Simulation summary

| Formula | Symmetry | Theory | Remark | Energy of mixing from Li2CdSiSe3Te and Li2CdSiS3Te in the Cm structure [meV/atom] |
|---|---|---|---|---|
| triclinic Li2CdSiSeS2Te | P1 | r²SCAN | doubtful: it includes the strain energy of another functional's geometry | -2.079 |